DFT results

* Cl–Zr pair (neutral atoms, isolated), lowest electronic state found, spin-unrestricted: scalar-relativistic PBE0 (remark: unlike r2SCAN's) N↑ − N↓ at 0.3 Å separation 1, N↑ − N↓ at 1 Å separation 1, N↑ − N↓ at 1.1 Å separation 3, N↑ − N↓ at 1.3 Å separation 1, N↑ − N↓ at 2 Å separation 1
* Ti–Cr pair (neutral atoms, isolated), lowest electronic state found, spin-unrestricted: scalar-relativistic Hartree-Fock (remark: unlike r2SCAN's) N↑ − N↓ at 0.2 Å separation 0.00, N↑ − N↓ at 1.1 Å separation 2, N↑ − N↓ at 1.2 Å separation 2
* an isolated pair of neutral Fe and Mo atoms, lowest electronic state found, spin-unrestricted: scalar-relativistic MP2 (remark: unlike r2SCAN's) N↑ − N↓ at 2 Å separation 4
* an isolated pair of neutral Mn and Lu atoms, lowest electronic state found, spin-unrestricted: scalar-relativistic MP2 (remark: unlike r2SCAN's) N↑ − N↓ at 0.3 Å separation 0.00, N↑ − N↓ at 0.35 Å separation 0.00, N↑ − N↓ at 1.5 Å separation 0.00, N↑ − N↓ at 2 Å separation 0.00
* an isolated pair of neutral Cl and Sb atoms, lowest electronic state found, spin-unrestricted: scalar-relativistic Hartree-Fock (remark: unlike r2SCAN's) N↑ − N↓ at 0.4 Å separation 2, N↑ − N↓ at 0.45 Å separation 4
* He–Zr pair (neutral atoms, isolated), lowest electronic state found, spin-unrestricted: scalar-relativistic r2SCAN N↑ − N↓ at 0.7 Å separation 2, N↑ − N↓ at 0.8 Å separation 2, N↑ − N↓ at 0.9 Å separation 2, N↑ − N↓ at 1 Å separation 2, N↑ − N↓ at 1.1 Å separation 4, N↑ − N↓ at 1.2 Å separation 4
* C–Tc pair (neutral atoms, isolated), lowest electronic state found, spin-unrestricted: scalar-relativistic ωB97M-V (remark: unlike r2SCAN's) N↑ − N↓ at 1.3 Å separation 1, N↑ − N↓ at 1.4 Å separation 1
* V–Fe pair (neutral atoms, isolated), lowest electronic state found, spin-unrestricted: scalar-relativistic Hartree-Fock (remark: unlike r2SCAN's) N↑ − N↓ at 0.5 Å separation 3
* Ag–Cs pair (neutral atoms, isolated), lowest electronic state found, spin-unrestricted: scalar-relativistic ωB97M-V (remark: unlike r2SCAN's) N↑ − N↓ at 0.6 Å separation 4
* an isolated pair of neutral Ar and Cr atoms, lowest electronic state found, spin-unrestricted: scalar-relativistic r2SCAN N↑ − N↓ at 0.5 Å separation 0.00, N↑ − N↓ at 0.6 Å separation 0.00, N↑ − N↓ at 0.7 Å separation 2, N↑ − N↓ at 0.8 Å separation 2, N↑ − N↓ at 0.9 Å separation 2, N↑ − N↓ at 1 Å separation 4
* Li–Cd pair (neutral atoms, isolated), lowest electronic state found, spin-unrestricted: scalar-relativistic Hartree-Fock (remark: unlike r2SCAN's) N↑ − N↓ at 0.25 Å separation 3, N↑ − N↓ at 0.5 Å separation 3, N↑ − N↓ at 0.6 Å separation 3, N↑ − N↓ at 0.7 Å separation 3, N↑ − N↓ at 0.8 Å separation 3
* Kr–Sn pair (neutral atoms, isolated), lowest electronic state found, spin-unrestricted: scalar-relativistic r2SCAN N↑ − N↓ at 2.2 Å separation 2, N↑ − N↓ at 2.4 Å separation 2, N↑ − N↓ at 2.6 Å separation 2, N↑ − N↓ at 2.8 Å separation 2, N↑ − N↓ at 3 Å separation 2, N↑ − N↓ at 3.25 Å separation 2
* As–Tc pair (neutral atoms, isolated), lowest electronic state found, spin-unrestricted: scalar-relativistic MP2 (remark: unlike r2SCAN's) N↑ − N↓ at 2.2 Å separation 2
* Sr–Tl pair (neutral atoms, isolated), lowest electronic state found, spin-unrestricted: scalar-relativistic ωB97M-V (remark: unlike r2SCAN's) N↑ − N↓ at 0.6 Å separation 3, N↑ − N↓ at 1.5 Å separation 1, N↑ − N↓ at 1.6 Å separation 1, N↑ − N↓ at 2.8 Å separation 1
* Fe–Re pair (neutral atoms, isolated), lowest electronic state found, spin-unrestricted: scalar-relativistic Hartree-Fock (remark: unlike r2SCAN's) N↑ − N↓ at 0.45 Å separation 3, N↑ − N↓ at 0.5 Å separation 5, N↑ − N↓ at 1.1 Å separation 1, N↑ − N↓ at 1.5 Å separation 1, N↑ − N↓ at 1.6 Å separation 1, N↑ − N↓ at 1.8 Å separation 1
* Cl–Lu pair (neutral atoms, isolated), lowest electronic state found, spin-unrestricted: scalar-relativistic Hartree-Fock (remark: unlike r2SCAN's) N↑ − N↓ at 1 Å separation 4, N↑ − N↓ at 1.1 Å separation 4, N↑ − N↓ at 1.2 Å separation 4
* an isolated pair of neutral Ca and Re atoms, lowest electronic state found, spin-unrestricted: scalar-relativistic CCSD(T) (remark: unlike r2SCAN's) N↑ − N↓ at 2.4 Å separation 5
* Zn–Mo pair (neutral atoms, isolated), lowest electronic state found, spin-unrestricted: scalar-relativistic r2SCAN N↑ − N↓ at 0.3 Å separation 2, N↑ − N↓ at 0.35 Å separation 0.00, N↑ − N↓ at 0.4 Å separation 0.00, N↑ − N↓ at 0.45 Å separation 0.00, N↑ − N↓ at 0.5 Å separation 0.00, N↑ − N↓ at 0.6 Å separation 2
* H–Cl pair (neutral atoms, isolated), lowest electronic state found, spin-unrestricted: scalar-relativistic r2SCAN N↑ − N↓ at 0.05 Å separation 0.00, N↑ − N↓ at 0.07 Å separation 0.00, N↑ − N↓ at 0.1 Å separation 0.00, N↑ − N↓ at 0.125 Å separation 0.00, N↑ − N↓ at 0.15 Å separation 0.00, N↑ − N↓ at 0.2 Å separation 0.00
* K–Mn pair (neutral atoms, isolated), lowest electronic state found, spin-unrestricted: scalar-relativistic MP2 (remark: less sure, as one determinant describes the pair poorly; unlike r2SCAN's) N↑ − N↓ at 2.2 Å separation 6
* an isolated pair of neutral Cr and Te atoms, lowest electronic state found, spin-unrestricted: scalar-relativistic Hartree-Fock (remark: unlike r2SCAN's) N↑ − N↓ at 0.3 Å separation 2, N↑ − N↓ at 0.45 Å separation 2, N↑ − N↓ at 1.2 Å separation 6, N↑ − N↓ at 1.6 Å separation 6
* Fe–Tl pair (neutral atoms, isolated), lowest electronic state found, spin-unrestricted: scalar-relativistic r2SCAN N↑ − N↓ at 0.35 Å separation 1, N↑ − N↓ at 0.4 Å separation 1, N↑ − N↓ at 0.45 Å separation 1, N↑ − N↓ at 0.5 Å separation 1, N↑ − N↓ at 0.6 Å separation 1, N↑ − N↓ at 0.7 Å separation 1
* Be–B pair (neutral atoms, isolated), lowest electronic state found, spin-unrestricted: scalar-relativistic r2SCAN N↑ − N↓ at 0.25 Å separation 1, N↑ − N↓ at 0.3 Å separation 1, N↑ − N↓ at 0.35 Å separation 1, N↑ − N↓ at 0.4 Å separation 1, N↑ − N↓ at 0.45 Å separation 1, N↑ − N↓ at 0.5 Å separation 1
* Mn–Ir pair (neutral atoms, isolated), lowest electronic state found, spin-unrestricted: scalar-relativistic r2SCAN N↑ − N↓ at 0.3 Å separation 2, N↑ − N↓ at 0.35 Å separation 2, N↑ − N↓ at 0.4 Å separation 2, N↑ − N↓ at 0.45 Å separation 2, N↑ − N↓ at 0.5 Å separation 2, N↑ − N↓ at 0.6 Å separation 4